We ran DD-RSH-CAM on a silicon atom occupying an aluminum lattice site (Si_Al) in monoclinic Al7BN8 (Cm) (chemically ordered alloy, 4b site, 4 N neighbors, mean bond length 1.88 Å) (remark: this charge state isn't settled) and found that its r_min(Si–N), charge state q = +1 is 1.69 Å, its Δr(Si) from the lattice site, q = +1 is 0.13 Å, its r_min(Si–N), charge state q = -1 is 1.74 Å and its Δr(Si) from the lattice site, q = -1 is 0.04 Å.
We ran DFT (r2SCAN) on interstitial silicon (Si_i) in monoclinic YAl3N4 (Cm) (ordered alloy) (remark: this charge state isn't settled) and found that its r_min(Si–N), charge state q = -1 is 1.76 Å and its r_min(Si–N), charge state q = -2 is 1.71 Å.
When interstitial Si in BN (F-43m) is calculated with DFT (r2SCAN) (remark: the guest may have taken a host atom's site), the r_min(Si–N), charge state q = +2 is 1.66 Å and the r_min(Si–N), charge state q = 0 is 1.71 Å.
When a silicon atom occupying an indium lattice site (Si_In) in InN is calculated with DD-RSH-CAM, the r_min(Si–N), charge state q = +1 is 1.80 Å and the Δr(Si) from the lattice site, q = +1 is 0.01 Å.